hexagonal Co3Pd (P-6m2, #187); EAM (force field); bulk elastic modulus 178 GPa
orthorhombic FeIrZn6 (Pmm2, #25); DFT-r2SCAN (remark: not the ground state); bulk elastic modulus 133 GPa
Rb3TeO3F3 (R3), on the lattice of Cs3TeO3F3; SevenNet-l3i5 (machine-learned potential); bulk elastic modulus 14 GPa
Pt2ZnSi2 (C2/m); vdW-DF2; bulk elastic modulus 100 GPa